First-principles data

Task: estimate the r2SCAN+U result for KFePO4 (P-1).
Answer: net magnetization 0.00 μB/atom

Q: What does r2SCAN meta-GGA give for Mn2O3 (No. 204)?
A: The volumetric mass density is 5.31 g/cc, the energy relative to competing phases is 58 meV/atom, the cohesive energy is 5.01 eV atom⁻¹ and the density of states at the Fermi energy is 0.13 per eV per atom.
Measurements on Mn2O3 (bixbyite, Tl2O3 type, Ia-3) find a density of 5.032 g/cm³ (298 K, X-ray density). Measurements on Mn2O3 (phase not stated) find a cohesive energy of 4.71 eV per atom (heats of formation).

Q: What does r2SCAN+U give for PdCoKF6 (No. 10)?
A: The highest magnetic moment on any atom is 2.59 Bohr magnetons, the saturation magnetic polarisation J_s is 0.00 T and the energy by which FM order is favored over the best competing order is -65 meV per magnetic atom.

Task: estimate the HSEsol result for Mg4BaGeSb2 (No. 160).
Answer: mean atomic volume 28.3 Å3/atom

Task: estimate the r2SCAN meta-GGA result for RuAl2LiO6 (No. 146).
Answer: shear modulus G 112 GPa and elastic modulus (E) 281 GPa

Q: What does r2SCAN+rVV10 give for In2ZnTe4 (No. 121)?
A: The net magnetization is 0.00 μB/atom.

Task: estimate the r2SCAN meta-GGA result for GdS (No. 225).
Answer: mean atomic volume 21.8 Å3/atom

Task: estimate the r2SCAN meta-GGA result for Mn4Ba3As2P4 (No. 25).
Answer: heat of formation -1.02 eV atom⁻¹

Task: estimate the DFT (PBE) result for InPtDy (No. 189) (remark: 4f moments left out).
Answer: net magnetization 0.00 μB/atom

Q: What does r2SCAN meta-GGA give for Na3GaSiO5 (Pna21)?
A: The heat of formation is -2.35 eV atom⁻¹.

Q: What does HSE06 hybrid DFT give for I3Br2Cl (No. 63)?
A: The computed direct band gap is 2.47 eV.

Q: What does r2SCAN meta-GGA give for WV2PN (No. 63)?
A: The mean atomic volume is 11.6 Å3/atom.

Task: estimate the r2SCANh result for Cs2RbAgF6 (Fm-3m).
Answer: heat of formation -2.34 eV atom⁻¹

Q: What does r2SCAN+rVV10, quasi-harmonic to first order give for YNaRb2F6 (No. 87)?
A: The mean linear thermal expansion coefficient at 300 K from r2SCAN is 28.4 ppm/K and the mode-averaged Grüneisen parameter at 300 K calculated with the r²SCAN functional is 1.62.

Task: estimate the r2SCAN meta-GGA result for L12 Pt3Co.
Answer: shear modulus G 96 GPa and elastic modulus (E) 255 GPa

Q: What does r2SCAN+rVV10 give for RbN3 (No. 166)?
A: The heat of formation is -0.19 eV atom⁻¹.
When RbN3 (I4/mcm) is measured, the formation enthalpy is -0.29 kJ/mol, or -0.000751 eV/atom.